With r2SCAN+rVV10, we obtain for ZnAlSbTe (#25) a theoretical density of 4.94 g cm⁻³, a decomposition energy (negative if stable) of 45 meV/atom and an energy of cohesion of 3.02 eV atom⁻¹.